Computed values

crystal & case & method & remark & log10 of the Eyring rate per bond in s⁻¹ (80 °C, 1 mol/L of etchant) \\
\hline
SiH2(SiH3)-H + HF (Si-H cleavage in water, Si cluster model) & 3 further explicit waters, etchant at 1 mol/L, direct path with no adduct & PBE0-D3(BJ)/SMD//B3LYP-D4 & this method missed its lab check; the change with temperature is unreliable & -1.1 \\